DFT results

Ba2Sb (barium antimonide) (I4/mmm), [110], [001] shear strain component = +1.8% by PBE -> avg. NN distance rNN 3.582 Å, shortest bond length from Sb to its first coordination sphere 3.544 Å, maximum first-shell bond length around antimony 3.879 Å
PdN6H12O4 (C2/m), +3.6% biaxial strain parallel to (001), zero out-of-plane strain by r2SCAN+rVV10 -> avg. NN distance rNN 1.120 Å, shortest bond length from H to its first coordination sphere 1.017 Å, maximum first-shell bond length around hydrogen 1.019 Å
WVSe4, sheet by PBE -> avg. NN distance rNN 2.519 Å, separation of the outermost nuclei along the surface normal 3.284 Å, unit-cell parameter a 3.315 Å, lattice constant b 5.792 Å, V-site bond length averaged over the 6 nearest neighbours 2.513 Å
CsBa2Br5 (cesium barium bromide) (I4/mcm), at the lattice parameters of CsPb2Br5 by PBE -> avg. NN distance rNN 3.253 Å, Ba-site bond length averaged over the 8 nearest neighbours 3.282 Å
HgP4 (mercury phosphide) (P41212), at the lattice parameters of ZnP4 by r2SCAN -> avg. NN distance rNN 2.206 Å, Hg-site bond length averaged over the 6 nearest neighbours 2.648 Å
Ti4HfCN4 (R3m), +2% uniaxial strain along [11-20], other dimensions held by PBE -> avg. NN distance rNN 2.151 Å, shortest bond length from Hf to its first coordination sphere 2.235 Å, maximum first-shell bond length around hafnium 2.271 Å
LaBiAl2O6 (lanthanum bismuth aluminum oxide) (P-3m1), at the lattice parameters of LaLuAl2O6 by PBE -> avg. NN distance rNN 1.934 Å, Bi-site bond length averaged over the 6 nearest neighbours 2.328 Å
ZrPtS2Se2 (P-3m1), +4.5% shear strain between [1-100] and [11-20] by PBE+D3(BJ) -> avg. NN distance rNN 2.517 Å, shortest bond length from Se to its first coordination sphere 2.479 Å, maximum first-shell bond length around selenium 2.690 Å